Computed values

Calculations on CaLaTeSe [R3m] with r2SCAN+rVV10 yield a Ca 3d partial density of states at the Fermi level per eV per Ca atom of 0.28, a La 5d partial density of states at the Fermi level per eV per La atom of 1.15, a La 4f partial density of states at the Fermi level per eV per La atom of 0.17, a Te 5s partial density of states at the Fermi level per eV per Te atom of 0.003, a Te 5p partial density of states at the Fermi level per eV per Te atom of 0.074 and a Se 4p partial density of states at the Fermi level per eV per Se atom of 0.066.